formula & case & theory & remark & shortest edge of the pseudocubic cell [Å] & middle edge of the pseudocubic cell [Å] & longest edge of the pseudocubic cell [Å] \\
\hline
Hf$_{0.5}$Zr$_{0.5}$O$_{2}$ in the tetragonal P42/nmc phase with 18.8% germanium substitution on the cation sublattice & fully relaxed Hf$_{13}$Zr$_{13}$Ge$_{6}$O$_{64}$ supercell, one special quasi-random structure & r2SCAN+rVV10 & not checked against measurements; the tetragonal cell is distorted, and is tetragonal only on average & 4.992 & 5.032 & 5.257 \\